Computed values

crystal & symmetry & functional & remark & E$_{mix}$ (ref. GeBiSbTe$_4$ and GeScSbTe$_4$, both R3m) [meV per atom] \\
\hline
Ge2ScBiSb2Te8 & R3m & rev-vdW-DF2 & doubtful: the cell and its end members may not have kept one structure & 5.747 \\